Calculated properties

At the r²SCAN+rVV10 level, melt-quenched amorphous Si-B-Mg-O-N (cation ratio Si:B:Mg = 70:16:14, N/(N+O) = 0.61) (remark: a learned potential made the glass) shows a mean bond length of 1.735 angstrom and an energy of formation ΔE$_f$ of -1.72 eV per atom.